First-principles data

r²SCAN+rVV10 with HSE06 band edges gives erbium incorporated on the lead sublattice in rock-salt lead selenide (space group No. 225) (μ_Er − μ_Er(elemental) = 0 eV, μ_Pb − μ_Pb(elemental) = 0 eV) (remark: the guest's 4f shell is frozen; not checked against measurements) a formation energy with Fermi level at valence band top (charge +1) of -3.98 eV and a formation energy with Fermi level in mid gap of -3.62 eV.

r²SCAN+rVV10 with HSE06 band edges gives Ce on Sn's site in alpha-SnO (space group P4/nmm) (in the growth that favours it most, with chemical potentials relative to the elements of -5.46 eV for Ce and 0 eV for Sn) (remark: an unsure finite-size correction; not checked against measurements) a formation energy with Fermi level at valence band top (charge +2) of 2.17 eV, a formation energy with Fermi level at valence band top (charge +1) of 1.65 eV and a formation energy with Fermi level in mid gap of 1.79 eV.

r²SCAN with HSE06 band edges predicts that W on Al's site in α-Al2O3 (space group R-3c) (in the growth that favours it most, with chemical potentials relative to the elements of 0 eV for W and -3.49 eV for Al) (remark: not checked against measurements) has a formation energy with Fermi level at valence band top (charge +2) of -4.20 eV, a formation energy with Fermi level at valence band top (charge +1) of -0.99 eV, a formation energy with Fermi level at valence band top (charge 0) of 3.36 eV, a formation energy with Fermi level at valence band top (charge -1) of 10.55 eV, a formation energy with Fermi level at valence band top (charge -2) of 18.33 eV and a formation energy with Fermi level in mid gap of 3.07 eV.

r²SCAN with HSE06 band edges gives interstitial argon in ordered In0.5Al0.5P (space group No. 115) (optimal growth conditions for doping, Ar at 0 eV on a chemical-potential scale where the pure element is 0) (remark: a lower state may be missing; not checked against measurements) a formation energy with Fermi level at valence band top (charge +2) of 3.59 eV, a formation energy with Fermi level at valence band top (charge +1) of 4.21 eV, a formation energy with Fermi level at valence band top (charge 0) of 4.71 eV and a formation energy with Fermi level in mid gap of 4.71 eV.

r²SCAN with HSE06 band edges gives nickel incorporated on the tantalum sublattice in LiNbO3-type lithium tantalate (dopant-favourable growth limit, (Δμ_Ni, Δμ_Ta) = (-1.31, -8.51) eV with respect to the elements) (remark: not checked against measurements) a formation energy with Fermi level at valence band top (charge +3) of 0.30 eV, a formation energy with Fermi level at valence band top (charge +2) of 1.21 eV, a formation energy with Fermi level at valence band top (charge +1) of 2.38 eV, a formation energy with Fermi level at valence band top (charge 0) of 3.82 eV, a formation energy with Fermi level at valence band top (charge -1) of 5.05 eV and a formation energy with Fermi level at valence band top (charge -2) of 7.29 eV.

r²SCAN with HSE06 band edges predicts that Au on La's site in rhombohedral LaAlO3 (space group R-3c) (in the growth that favours it most, with chemical potentials relative to the elements of 0 eV for Au and -8.14 eV for La) (remark: a lower state may be missing; not checked against measurements) has a formation energy with Fermi level at valence band top (charge 0) of 3.78 eV.

r²SCAN with HSE06 band edges gives Sc on In's site in InAl3As4 (space group P-43m) (an ordered alloy, in the growth that favours it most, with chemical potentials relative to the elements of -3.19 eV for Sc and -0.78 eV for In) (remark: not checked against measurements) a formation energy with Fermi level at valence band top (charge 0) of 1.42 eV, a formation energy with Fermi level at valence band top (charge -1) of 3.81 eV and a formation energy with Fermi level in mid gap of 1.42 eV.

r²SCAN with HSE06 band edges predicts that interstitial ruthenium in zircon-type ZrSiO4 (optimal growth conditions for doping, Ru at 0 eV on a chemical-potential scale where the pure element is 0) (remark: a lower state may be missing; not checked against measurements) has a formation energy with Fermi level at valence band top (charge +2) of -1.62 eV, a formation energy with Fermi level at valence band top (charge +1) of 2.34 eV, a formation energy with Fermi level at valence band top (charge 0) of 6.41 eV, a formation energy with Fermi level at valence band top (charge -1) of 11.51 eV, a formation energy with Fermi level at valence band top (charge -2) of 16.29 eV and a formation energy with Fermi level at valence band top (charge -3) of 22.84 eV.

r²SCAN+rVV10 with HSE06 band edges predicts that rhenium incorporated on the antimony sublattice in rhombohedral antimony telluride (space group No. 166) (dopant-favourable growth limit, (Δμ_Re, Δμ_Sb) = (-0.07, 0) eV with respect to the elements) (remark: an unsure finite-size correction; a lower state may be missing; not checked against measurements) has a formation energy with Fermi level at valence band top (charge +2) of 1.72 eV, a formation energy with Fermi level at valence band top (charge +1) of 1.56 eV and a formation energy with Fermi level in mid gap of 1.77 eV.

r²SCAN with HSE06 band edges gives C on Zn's site in zinc-blende ZnS (space group F-43m) (in the growth that favours it most, with chemical potentials relative to the elements of 0 eV for C and -1.97 eV for Zn) (remark: the defect may not keep this charge in a larger cell; an unsure finite-size correction; not checked against measurements) a formation energy with Fermi level at valence band top (charge -3) of 14.52 eV.

r²SCAN with HSE06 band edges gives Pd on Mg's site in MgZn3Se4 (space group P-43m) (an ordered alloy, in the growth that favours it most, with chemical potentials relative to the elements of -0.17 eV for Pd and -2.34 eV for Mg) (remark: an unsure finite-size correction; not checked against measurements) a formation energy with Fermi level at valence band top (charge +3) of 1.48 eV.

r²SCAN with HSE06 band edges gives interstitial Mo in rutile GeO2 (space group P42/mnm) (in the growth that favours it most, with chemical potentials relative to the elements of -0.89 eV for Mo) (remark: a lower state may be missing; not checked against measurements) a formation energy with Fermi level at valence band top (charge +2) of 0.75 eV.

HSE06 predicts that S on O's site in cubic La2O3 (space group Ia-3) (with the pure elements as reservoirs) (remark: an unsure finite-size correction; not checked against measurements) has a formation energy with Fermi level at valence band top (charge +6) of -6.21 eV.

r²SCAN with HSE06 band edges predicts that nickel incorporated on the tin sublattice in inverse spinel zinc orthostannate (space group No. 91) (dopant-favourable growth limit, (Δμ_Ni, Δμ_Sn) = (-1.42, -3.41) eV with respect to the elements) (remark: not checked against measurements) has a formation energy with Fermi level at valence band top (charge +1) of 1.15 eV, a formation energy with Fermi level at valence band top (charge 0) of 1.09 eV, a formation energy with Fermi level at valence band top (charge -1) of 3.35 eV, a formation energy with Fermi level at valence band top (charge -2) of 6.20 eV and a formation energy with Fermi level in mid gap of 1.09 eV.

r²SCAN with HSE06 band edges predicts that chromium incorporated on the aluminum sublattice in ordered In0.25Al0.75P (space group No. 215) (ordered alloy, under the most favorable growth conditions for the defect, Δμ_Cr = -0.4 eV and Δμ_Al = -0.74 eV relative to the elemental phases) (remark: not checked against measurements) has a formation energy with Fermi level at valence band top (charge +2) of 1.21 eV, a formation energy with Fermi level at valence band top (charge +1) of 0.83 eV, a formation energy with Fermi level at valence band top (charge 0) of 1.47 eV, a formation energy with Fermi level at valence band top (charge -1) of 3.01 eV, a formation energy with Fermi level at valence band top (charge -2) of 5.35 eV and a formation energy with Fermi level in mid gap of 1.47 eV.

r²SCAN+rVV10 with HSE06 band edges predicts that germanium incorporated on the magnesium sublattice in ordered Mg0.5Zn0.5Se (space group No. 115) (ordered alloy, under the most favorable growth conditions for the defect, Δμ_Ge = 0 eV and Δμ_Mg = -2.42 eV relative to the elemental phases) (remark: not checked against measurements) has a formation energy with Fermi level at valence band top (charge +2) of -1.72 eV, a formation energy with Fermi level at valence band top (charge +1) of -0.47 eV, a formation energy with Fermi level at valence band top (charge 0) of 1.11 eV and a formation energy with Fermi level in mid gap of 1.01 eV.

HSE06 predicts that Ir on Ge's site in Ge4Se3S (space group P-1) (an ordered alloy, on the 2i site with 1 S + 2 Se neighbours at a mean 2.53 Å, with the pure elements as reservoirs) (remark: a hybrid suits this metal reservoir poorly; not checked against measurements) has a formation energy with Fermi level at valence band top (charge -3) of 3.85 eV.

r²SCAN with HSE06 band edges + a polaron self-interaction correction gives cadmium incorporated on the beryllium sublattice in wurtzite beryllium oxide (space group No. 186) (dopant-favourable growth limit, (Δμ_Cd, Δμ_Be) = (-1.42, -4.85) eV with respect to the elements) (remark: not converged with the cell's size; not checked against measurements) a formation energy with Fermi level at valence band top (charge +1) of 2.16 eV.

r²SCAN+rVV10 with HSE06 band edges gives interstitial C in gamma-InSe (space group R3m) (in the growth that favours it most, with chemical potentials relative to the elements of 0 eV for C) (remark: a lower state may be missing; not checked against measurements) a formation energy with Fermi level at valence band top (charge -1) of 5.22 eV and a formation energy with Fermi level at valence band top (charge -2) of 6.78 eV.

r²SCAN with HSE06 band edges predicts that Rh on Al's site in YAG (Y3Al5O12) (space group Ia-3d) (on the 16a site with 6 O neighbours at a mean 1.92 Å, in the growth that favours it most, with chemical potentials relative to the elements of -0.43 eV for Rh and -6.49 eV for Al) (remark: an unsure finite-size correction; not checked against measurements) has a formation energy with Fermi level at valence band top (charge +3) of -3.03 eV.

r²SCAN with HSE06 band edges predicts that scandium incorporated on the magnesium sublattice in ordered Mg0.125Zn0.875Se (space group No. 216) (ordered alloy, under the most favorable growth conditions for the defect, Δμ_Sc = -2.4 eV and Δμ_Mg = -1.24 eV relative to the elemental phases) (remark: not checked against measurements) has a formation energy with Fermi level at valence band top (charge +1) of -0.77 eV, a formation energy with Fermi level at valence band top (charge -1) of 4.88 eV and a formation energy with Fermi level in mid gap of 0.48 eV.

r²SCAN+rVV10 with HSE06 band edges predicts that palladium incorporated on the arsenic sublattice in As2Se3 (arsenic triselenide) (space group No. 12) (Wyckoff position 4i, 3-fold coordinated by Se at 2.47 Å on average, chemical potentials chosen to minimize the formation energy, μ_Pd = -0.9 eV and μ_As = -0.25 eV referenced to the elements) (remark: not checked against measurements) has a formation energy with Fermi level at valence band top (charge +1) of 0.72 eV, a formation energy with Fermi level at valence band top (charge -1) of 1.50 eV, a formation energy with Fermi level at valence band top (charge -2) of 2.05 eV, a formation energy with Fermi level at valence band top (charge -3) of 2.69 eV and a formation energy with Fermi level in mid gap of 0.97 eV.

r²SCAN+rVV10 with HSE06 band edges predicts that interstitial phosphorus in galena (lead sulfide) (space group No. 225) (optimal growth conditions for doping, P at 0 eV on a chemical-potential scale where the pure element is 0) (remark: a lower state may be missing; not checked against measurements) has a formation energy with Fermi level at valence band top (charge +3) of 1.42 eV, a formation energy with Fermi level at valence band top (charge +1) of 2.75 eV, a formation energy with Fermi level at valence band top (charge 0) of 2.66 eV, a formation energy with Fermi level at valence band top (charge -1) of 2.96 eV and a formation energy with Fermi level in mid gap of 2.56 eV.

r²SCAN with HSE06 band edges gives Bi on Al's site in YAl3N4 (space group Cm) (an ordered alloy, on the 2a site with 4 N neighbours at a mean 1.96 Å, in the growth that favours it most, with chemical potentials relative to the elements of 0 eV for Bi and -2.23 eV for Al) (remark: a lower state may be missing; the host itself is unstable; the chemical potentials are unsure; an unsure finite-size correction; not checked against measurements) a formation energy with Fermi level at valence band top (charge -4) of 15.88 eV.

r²SCAN+rVV10 with HSE06 band edges predicts that barium incorporated on the hafnium sublattice in CdI2-type hafnium disulfide (dopant-favourable growth limit, (Δμ_Ba, Δμ_Hf) = (-5.23, -5.1) eV with respect to the elements) (remark: a lower state may be missing; not checked against measurements) has a formation energy with Fermi level at valence band top (charge -2) of 6.23 eV.

r²SCAN with HSE06 band edges gives Bi on As's site in Al8SbAs7 (space group F-43m) (an ordered alloy, on the 4b site with 4 Al neighbours at a mean 2.48 Å, with chemical potentials relative to the elements of 0 eV for Bi and 0 eV for As) (remark: not checked against measurements) a formation energy with Fermi level at valence band top (charge 0) of 1.53 eV and a formation energy with Fermi level in mid gap of 1.53 eV.

r²SCAN with HSE06 band edges predicts that arsenic incorporated on the zinc sublattice in ordered ZnSe0.25S0.75 (space group No. 215) (ordered alloy, under the most favorable growth conditions for the defect, Δμ_As = -0.01 eV and Δμ_Zn = -1.48 eV relative to the elemental phases) (remark: not checked against measurements) has a formation energy with Fermi level at valence band top (charge +2) of 0.15 eV, a formation energy with Fermi level at valence band top (charge +1) of 0.36 eV, a formation energy with Fermi level at valence band top (charge 0) of 2.20 eV, a formation energy with Fermi level at valence band top (charge -1) of 4.66 eV, a formation energy with Fermi level at valence band top (charge -2) of 7.73 eV and a formation energy with Fermi level at valence band top (charge -3) of 11.18 eV.

r²SCAN with HSE06 band edges predicts that Se on O's site in WO3 (space group P21/c) (on the 4e site with 2 W neighbours at a mean 1.97 Å, in the growth that favours it most, with chemical potentials relative to the elements of 0 eV for Se and -2.3 eV for O) (remark: a lower state may be missing; not checked against measurements) has a formation energy with Fermi level at valence band top (charge +4) of -7.30 eV, a formation energy with Fermi level at valence band top (charge +1) of -0.24 eV and a formation energy with Fermi level at valence band top (charge 0) of 2.12 eV.

HSE06 gives interstitial cobalt in tetragonal lead titanate (using elemental reference phases for the atomic chemical potentials) (remark: a lower state may be missing; a hybrid suits this metal reservoir poorly; not checked against measurements) a formation energy with Fermi level at valence band top (charge -1) of 5.43 eV.

r²SCAN with HSE06 band edges gives palladium incorporated on the aluminum sublattice in ordered Ga0.25Al0.75P (space group No. 215) (ordered alloy, under the most favorable growth conditions for the defect, Δμ_Pd = -0.74 eV and Δμ_Al = -1.12 eV relative to the elemental phases) (remark: the defect may not keep this charge in a larger cell; not checked against measurements) a formation energy with Fermi level at valence band top (charge +3) of 2.33 eV.

r²SCAN with HSE06 band edges predicts that Ir on Cu's site in Cu2O (space group Pn-3m) (in the growth that favours it most, with chemical potentials relative to the elements of 0 eV for Ir and 0 eV for Cu) (remark: not checked against measurements) has a formation energy with Fermi level at valence band top (charge +1) of 1.30 eV, a formation energy with Fermi level at valence band top (charge 0) of 2.19 eV, a formation energy with Fermi level at valence band top (charge -1) of 3.84 eV, a formation energy with Fermi level at valence band top (charge -2) of 5.75 eV and a formation energy with Fermi level in mid gap of 2.19 eV.

r²SCAN with HSE06 band edges gives carbon incorporated on the nitrogen sublattice in Al7BN8 (space group No. 8) (ordered alloy, 2a site coordinated by 1 B and 3 Al at an average distance of 1.83 Å, under the growth conditions most favorable for this defect, Δμ_C = 0 eV and Δμ_N = -2.59 eV relative to the elemental phases) (remark: an unsure finite-size correction; the host itself is unstable; the chemical potentials are unsure; not checked against measurements) a formation energy with Fermi level at valence band top (charge +5) of -2.04 eV.